compound; symmetry; method; mean atomic volume [A^3/atom]
Zr3GeAs5; Pm; r2SCAN; 19.1
SrLaPt8B2; P6/mmm; r2SCAN; 16.6